At the GGA-PBEsol level, the Sc₂PdSi₂ (100) surface [P4/mbm, No. 127] (12.6 Å thick layer) shows a density of electronic states g(E) within roughly 0.2 eV on either side of the Fermi level of 0.641 states/eV per atom.
According to r²SCAN, the (001) surface of Nb4Pt [C2/m] (8.2 Å film) has a surface energy σ of 2.37 J/m^2.
At the DFT-LDA level, a Sn atom occupying a Sb lattice site (site 2 of 5) in In₂Ga₄PSb₅ [P3m1, No. 156] (5% Sn doping) (remark: doubtful) shows a total spin moment per cell of 0.000 μB and a max. atomic spin moment ms of 0.000 μB.
At the r²SCAN level, the (100) surface of Ba3Pd7In2 [C2/m] (9.4 Å film) shows a surface energy σ of 0.86 J/m^2.
At the HISS level, WMoIr₃Co₃ [P-6m2, No. 187] shows a density of electronic states g(E) within roughly 0.4 eV on either side of the Fermi level of 0.247 states/eV per atom, an electron spin polarization in an energy window around EF of 34.59 % and a max. atomic spin moment ms of 2.067 μB.
At the HSE level, a Ge atom occupying a Bi lattice site in BaLaNiBiO₆ [Cm, No. 8] (1-in-4 replacement) shows a calculated widest gap in the density of states around EF of 1.153 eV, a calculated HOMO-LUMO gap of 0.000 eV, a total spin moment per cell of 7 μB and a max. atomic spin moment ms of 1.629 μB.
At the HSE12s level, the (11-20) surface of Sc4SnBiN2 [P-6m2] (8.3 Å film) shows a calculated E_gap of 0.00 eV.
At the HSE12 level, the Nb₄Mo₃Cr (110) surface [P4/mmm, No. 123] (4.5 Å thick layer) shows a density of electronic states g(E) within roughly 0.2 eV on either side of the Fermi level of 0.531 states/eV per atom, an electron spin polarization in an energy window around EF of 2.87 % and a max. atomic spin moment ms of 3.133 μB.